## process e⁻ + Y(SH)<sub>2</sub> → Y(SH) + SH⁻ (dissociative attachment, gas phase)
PBE0-D3(BJ)//ωB97X-D3(BJ) results
remark: not checked against measurements
thermochemical threshold at 0 K: 1.59 eV

## amorphous HfO2 with 6.7 OH per nm², reaction Ru(tmm)(CO)3 → Ru(tmm)(CO)2* + CO (Ru(tmm)(CO)3 = tricarbonyl(trimethylenemethane)ruthenium) at a full inhibitor layer of aniline (bound by aniline + OH* → C6H6N* + H2O; 4.2 per nm²), 1.19 nm² cell, gas at 10 Pa
transition-state theory on optB88-vdW//r2SCAN+rVV10 results
remark: not checked against measurements; a surface atom is drawn up, over an unknown barrier; from a constrained structure, not a true saddle; one patch of a glass that a learned potential made; the final products' energy is unknown; with estimated vibrations
log10(r<sub>net</sub> / s⁻¹) per site at 150 °C, competing reactions neglected: -33.4
log10(r<sub>net</sub> / s⁻¹) per site at 250 °C, competing reactions neglected: -27.1
log10(r<sub>net</sub> / s⁻¹) per site at 350 °C, competing reactions neglected: -22.8

## wurtzite AlN doped with 4.17% Sc on the cation sites, zero stress, single Al<sub>46</sub>Sc<sub>2</sub>N<sub>48</sub> SQS, homogeneous polarization switching via the nonpolar h-BN-like phase
LDA results
spontaneous polarization P<sub>s</sub> (half the switched charge along c): 133.4 μC/cm²

## α-gallium mononitride, fluorine at the nitrogen position, N↑ − N↓ equivalent to 1 μB at q = +1 and 0 μB at q = 0
HISS + one-dimensional multiphonon theory with HSE06 coupling results
remark: one charge is never the lowest (negative U); near or past the s-wave limit, so it only shows fast capture; such values missed their lab check badly, and real capture can be far faster
electron capture cross section by direct multiphonon emission at room temperature for the defect in charge state +1: 5.8e-12 cm²

## SiH3 adsorbed on Si-terminated NiSi2(111) precovered with 3.3 acac per nm², 1.54 nm² cell, acac: acetylacetonate
rev-vdW-DF2 results
remark: this method missed its lab check on clean surfaces
ΔE<sub>form</sub> (ref. SiH<sub>4</sub>(g) and H<sub>2</sub>(g)): -0.47 eV

## isolated system of one neutral hydrogen atom and one neutral palladium atom, head-on impact, CM-frame energies, lowest electronic state obtained
scalar-relativistic r2SCAN results
remark: not checked against measurements
turning-point distance for a collision energy of 1 eV: 1.072 Å
turning-point distance for a collision energy of 3 eV: 1.004 Å
turning-point distance for a collision energy of 10 eV: 0.868 Å
turning-point distance for a collision energy of 30 eV: 0.699 Å
turning-point distance for a collision energy of 100 eV: 0.507 Å
turning-point distance for a collision energy of 300 eV: 0.3446 Å

## WCl<sub>6</sub> adsorbed on clean Si(100)-(2×2), primitive cell, buckled dimers, coverage 0.85 per nm², reacted: split into WCl3 (on Si) and 3 × Cl (on Si), 3 W-Cl bonds opened
HSE06-D3//r2SCAN+rVV10 results
remark: the same calculation in r2SCAN+rVV10 missed its lab check; other products may be lower
adsorption energy of the reacted state relative to the gas-phase molecule (negative if exothermic): -6.38 eV

## alpha-Al2O3 (R-3c), vacancy of Al next to interstitial H, charge -2, C1 symmetry, local vibrational mode: the highest of 3, mainly a stretch of O-H
r2SCAN results
kinetic energy distribution (KED) fraction for the H atom in the defect: 0.94
modal KE fraction (O neighbour, 0.99 Å from defect H): 0.06
inclination to the c axis of the motion of the hydrogen atom in the defect: 84 °

## free-standing (-101) slab of monoclinic (P21/c) Hf<sub>0.5</sub>Zr<sub>0.5</sub>O<sub>2</sub> with 8 cation layers, alternating Hf and Zr planes, 1 O adsorbed as peroxide on each surface per 35 Å² cell
r2SCAN+rVV10 results
remark: not checked against measurements
bond length averaged over cation layer 7 counting inward from the surface with the higher vacuum level E<sub>vac</sub>: 2.152 Å
bond length averaged over cation layer 8 counting inward from the surface with the higher vacuum level E<sub>vac</sub>: 2.054 Å

## amorphous oxide with a metal composition of In:Ga:Zn = 1:1:4, O atom (bonded to 4 Zn; to 3 Zn without the defect; 3.91 Å from the defect) at an O vacancy holding one H (charge -1; as H on metal; the missing O was bonded to 4 Zn; nearest metals Zn at 1.1 Å, Zn at 1.6 Å, Zn at 2.2 Å, Zn at 3.2 Å and Zn at 3.3 Å)
HSE06 on r2SCAN geometries results
remark: such values missed their lab check; a learned potential made the glass; metals trap two of the electrons, and in HSE06 such forms are almost never as stable as charge +1; includes a lasting rearrangement of the glass
nuclear quadrupole coupling constant C_Q of ¹⁷O: 1.39 MHz

## a-MoO<sub>3</sub> with 4.1 OH/nm² (Mo native oxide model), reaction O-H* + MoO2Cl2 → O-MoO2Cl* + HCl at a full inhibitor layer of 3-hexyne (bound by hexyne + H* → C6H11*; 2.7 per nm²), less one molecule per cell,, surface cell area 1.46 nm², p = 10 Pa
transition-state theory on HSE06-D3(BJ)//r2SCAN+rVV10 results
remark: not checked against measurements; from a constrained structure, not a true saddle; one patch of a glass that a learned potential made; the products lie above the transition state; with estimated vibrations
log10(r<sub>net</sub> / s⁻¹) per site at 250 °C, competing reactions neglected: -3.5
log10(r<sub>net</sub> / s⁻¹) per site at 400 °C, competing reactions neglected: -2.7
log10(r<sub>net</sub> / s⁻¹) per site at 550 °C, competing reactions neglected: -2.3

## clean (001) surface of C54-TiSi<sub>2</sub>, reaction Ru(tmm)(CO)3 → Ru(tmm)(CO)2* + CO* (Ru(tmm)(CO)3 = tricarbonyl(trimethylenemethane)ruthenium) at a full inhibitor layer of acetylacetone (enol) (bound by Hacac → C5H7O2* + H*; 2.6 per nm²), surface cell area 1.57 nm², p = 10 Pa
transition-state theory on optB88-vdW//r2SCAN+rVV10 results
remark: not checked against measurements; a higher saddle may lie on the way; from a constrained structure, not a true saddle; the inhibitors move aside, over an unknown barrier; the slab has a lower form; with estimated vibrations
log10(k/s⁻¹) from the adsorbed state at 250 °C: -13.4

## amorphous Ta<sub>2</sub>O<sub>5</sub> with 4.7 OH/nm², reaction O-H* + MoO2Cl2 → O-MoO2Cl* + HCl at a full inhibitor layer of butanethiol (bound by BuSH + OH* → C4H9S* + H2O; 3.1 per nm²), less one molecule per cell,, surface cell area 1.27 nm²
optB88-vdW//r2SCAN+rVV10 results
remark: not checked against measurements; an unconfirmed saddle; one patch of a glass that a learned potential made; the slab has a lower form
transition-state energy relative to the separated reactants: -0.46 eV
ΔE‡ (from the adsorbed state): 0.53 eV
ΔE<sub>TS</sub>, inhibited minus uninhibited surface, each at its best site: 0.79 eV

## pristine anatase TiO<sub>2</sub>(101), ordered monolayer of the carboxylic acid C13H26O2 (R-COOH → RCOO* + H*, R = dodecyl, H* on a surface anion), 1-molecule cell, 2.58 molecules/nm²
BEEF-vdW on rev-vdW-DF2 geometries results
remark: this kind of calculation missed its lab check; such changes were mostly too negative
ΔΦ (vacuum level shift, no band bending): -1.06 eV

## amorphous oxide with a metal composition of In:Ga:Zn = 4:1:1, In atom (bonded to 5 O; 3.93 Å from the defect) at an O vacancy (charge +2; the missing O was bonded to 2 In and 2 Ga; nearest metals Ga at 2.2 Å, In at 2.3 Å, In at 2.5 Å, Ga at 2.8 Å and Zn at 3.3 Å)
r2SCAN results
remark: not checked against measurements; a learned potential made the glass; includes a lasting rearrangement of the glass; without the cell's charged background, about 0.2 eV higher per unit of positive charge; with the core hole its sign may differ
In 1s binding energy shift in the initial-state approximation, relative to the In mean in the pristine film: -0.05 eV
In 1s binding energy shift without final-state effects, relative to the same atom in the absence of the defect: -0.02 eV

## Si0.5Ge0.5(100)-(2×1), with one Cl on each dimer atom, reaction Si2H6 → SiH2(SiH3)* + H* (opening one of the surface's Si-Ge bonds), 1.22 nm² cell
r2SCAN+rVV10 results
remark: this method missed its lab check on barriers; a lower path may exist; a lower, reacted state exists; one random arrangement of the alloy
ΔE‡ (from the adsorbed state): 1.91 eV

## gas-phase ion-pair formation e⁻ + Ir(EtCp)(C2H4)2 → Ir(EtCp)(C2H4)⁻ + C2H4⁺ + e⁻
ωB97M-V//ωB97X-D3(BJ) results
remark: not checked against measurements
thermochemical threshold at 0 K: 11.45 eV

## thermal ALD of CoAl on Al/Co-terminated CoAl(110) from Co(iPr-amd)2, then Al(CH3CH(CH2)CH3)3, doses: 10 Pa for 2 s then 100 Pa for 10 s, with 5 s purges, iPr-amd: N,N'-diisopropylacetamidinate
a mean-field microkinetic model on r2SCAN+rVV10//rev-vdW-DF2 (worse than guessing on published processes) results
remark: this model missed its lab check; the precursor already loosens a ligand as it lands; the model has no sink for the precursor's carbon, so any that stays limits growth; the precursor may be bound too weakly, as this method favours another spin; the slab's lower magnetic state isn't used; no growth of CoAl, with solid AlN favoured; that may be false, as this functional puts deposition too far uphill
net Al deposition per ALD cycle at 300 °C: 0.00 atoms/nm²
net Co deposition per ALD cycle at 300 °C: 0.00 atoms/nm²

## OH-terminated disordered RuO<sub>2</sub> layer on Ru(0001) at 3.8 OH/nm², modelling native ruthenium oxide, inhibitor layer of bis(dimethylamino)dimethylsilane (bound by SiMe2(NMe2)2 + H* → SiC4H12N* + C2H7N), surface cell area 1.57 nm²
rev-vdW-DF2//r2SCAN+rVV10 results
remark: r2SCAN+rVV10 missed its lab check on layers' densities and losses; its electronic state is in doubt; one patch of a glass that a learned potential made
number of molecules per unit area at saturation (until sites run out or further molecules gain over 1.3 eV less than the first): 2.5 molecules per nm²

## low-density a-InGaZnO<sub>4</sub> model with ρ = 5.24 g·cm⁻³, O atom (bonded to 2 Ga; 2.94 Å from the defect) at interstitial H (charge -1; as H on metal; nearest metals In at 1.7 Å, Ga at 3.1 Å, Ga at 3.5 Å, Zn at 3.7 Å and Ga at 3.7 Å)
r2SCAN results
remark: not checked against measurements; a learned potential made the glass; usually not the lowest form at this charge; without the cell's charged background, about 0.2 eV higher per unit of positive charge; with the core hole its sign may differ
O 1s binding energy shift in the initial-state approximation, relative to the O mean in the pristine film: -0.69 eV
O 1s binding energy shift without final-state effects, relative to the same atom in the absence of the defect: -0.30 eV

## amorphous oxide with a metal composition of In:Ga:Zn = 1:3:6, O atom (bonded to 1 Ga and 2 Zn; 2.66 Å from the defect) at interstitial H (charge -1; as H on metal; nearest metals Zn at 1.7 Å, Zn at 1.7 Å, Ga at 2.6 Å, Zn at 2.7 Å and Ga at 3.0 Å)
HSE06 on r2SCAN geometries results
remark: such values missed their lab check; a learned potential made the glass; usually not the lowest form at this charge
nuclear quadrupole coupling constant C_Q of ¹⁷O: 4.96 MHz

## interstitial H in amorphous In-Ga-Zn oxide (In:Ga:Zn = 4:2:3), 168-atom sample no. 3
HISS results
remark: a learned potential made the glass; not checked against measurements
(+1/-1) transition level below the conduction band minimum (most stable site for each charge state, hydride only for charge -1): -0.24 eV
E<sub>C</sub> − ε(+1/-1) with each charge state at its lowest-energy site: -0.02 eV

## diamond (carbon), iron interstitial defect
DD-RSH-CAM results
remark: a lower state may be missing; a charge may not be stable; this method missed its lab check
highest stable charge q: 2 e
lowest thermodynamically stable charge state: -2 e

## orthorhombic rhodium monosilicide (Pnma, No. 62), H<sub>i</sub> migration
RPBE on rescaled r2SCAN geometries results
remark: not checked against measurements
3D migration energy barrier E<sub>m</sub> without zero-point correction: 0.45 eV
ZPE-corrected 3D migration barrier (ZPE from r2SCAN): 0.48 eV

## isolated system of one neutral rhodium atom and one neutral cadmium atom, lowest-energy state found, with respect to the isolated atoms
scalar-relativistic MP2 results
remark: not checked against measurements
two-body interaction energy at 0.9 Å separation: 362.2 eV
two-body interaction energy at 1 Å separation: 232.2 eV
two-body interaction energy at 1.1 Å separation: 151.5 eV
two-body interaction energy at 1.2 Å separation: 99.07 eV
two-body interaction energy at 1.3 Å separation: 64.26 eV
two-body interaction energy at 1.4 Å separation: 41.99 eV

## a stack of MoSe2, WSe2 and MoSe2 (bottom to top) in AbA CaC AcA stacking, sites lettered from the bottom, anions in capitals, strained to a common lattice
rev-vdW-DF2 with spin-orbit coupling results
remark: not checked against measurements
layer 2 character of the conduction-band minimum (bottom layer = 1): 42 %
layer 3 character of the conduction-band minimum (bottom layer = 1): 36 %

## clean Ru(0001) surface, reaction Ru(chd)(CO)3 → Ru(chd)(CO)2* + CO* (Ru(chd)(CO)3 = tricarbonyl(1,3-cyclohexadiene)ruthenium) at a full inhibitor layer of acetylacetone (enol) (bound by Hacac → C5H7O2* + ½ H2; 2.5 per nm²), surface cell area 1.57 nm²
r2SCAN+rVV10 results
remark: not checked against measurements; the inhibitors move aside, over an unknown barrier
energy of the adsorbed products relative to the separated reactants: -1.68 eV

## beta-gallium sesquioxide, nitrogen at the oxygen position, O site type: 3 × Ga at mean 1.87 Å, spin polarization 1 μB at q = 0 and 0 μB at q = -1, metastable minimum used for q = -1
HISS results
remark: such barriers missed their lab check, and real ones can be far lower
classical barrier for electron capture at charge state 0 (configuration-coordinate diagram): 0.05 eV
activation barrier for capture of an electron at charge 0, Marcus model: 0.05 eV

## amorphous Si3N4 with 4.3 NH2 and 4.3 NH per nm², etch step (*N)2SiF2 + H2O(g) → (*N)SiF2(OH) + *NH (H2O breaking the Si-N back bond; once the site has reacted with 1 HF), at the Si that starts bonded to F at 1.59, F at 1.61, N at 1.73 and N at 1.75 Å, whose 1.73 Å bond breaks, 1.16 nm² cell
transition-state theory on rev-vdW-DF2//r2SCAN+rVV10 results
remark: r2SCAN+rVV10 missed its lab check on barriers; its edge-sharing tetrahedra may be unusually reactive; one patch of a glass that a learned potential made; one site of one small amorphous model; the surface is metastable, as it has a lower form
log10 of the rate of passage through the TS in s⁻¹ per free site from the gas-phase reactant at 1 Torr and 25 °C: -16.9
log10 of the rate of passage through the TS in s⁻¹ per free site from the gas-phase reactant at 1 Torr and 250 °C: -8.9
log10 of the rate of passage through the TS in s⁻¹ per free site from the gas-phase reactant at 1 Torr and 600 °C: -4.5
decadic logarithm of the barrier-crossing rate constant in s⁻¹ from the adsorbed state at 25 °C: -12.8
decadic logarithm of the barrier-crossing rate constant in s⁻¹ from the adsorbed state at 250 °C: -2.3
decadic logarithm of the barrier-crossing rate constant in s⁻¹ from the adsorbed state at 600 °C: 3.3

## AlN(10-10), with one OH on each top Al and one H on each top N, after adsorbing 6.5 HF per nm², 0.93 nm² supercell
RPBE//r2SCAN+rVV10 results
remark: a rebuilt layer, which a real surface needn't reach; the starting surface has a lower form
surface-modification-induced change in vacuum level relative to the electrostatic potential at the slab center: -1.44 eV

## bare, unpassivated NiSi(010) (space group No. 62, Pnma setting, b shortest), surface Ni atom (bonded to 4 Si, and to C and Ni of the adsorbate; 0.3 Å above the adsorbate-free surface's top heavy atom) beside reacted Ni(CO)4 (split into C3NiO3 (on Ni and Si) and CO (on Ni)), adsorbed at an areal density of 0.89/nm²
r2SCAN+rVV10 results
remark: the thin slab distorts; the surface is metastable, as it has a lower form; other products may be lower
shortest Ni–Si bond length: 2.30 Å
largest bond length d(Ni–Si): 2.35 Å
substrate–adsorbate bond distance d(Ni–C): 1.86 Å
Ni–Ni bond length to the adsorbate: 2.43 Å

## uncharged 180° domain wall in a CuInP2S6-type monolayer of CuInP2S6, at -2% biaxial strain, started between two rows of mobile ions, two walls per 4 cells
r2SCAN+rVV10 results
remark: not checked against measurements; the wall may be at a saddle, and functionals differ widely
domain-wall energy per unit length (negative when stripes are favoured): -9.14 meV/Å
wall width (from the steepest gradient between rows): 5.1 Å
max. polar off-centering between DWs divided by the monodomain value: 1.01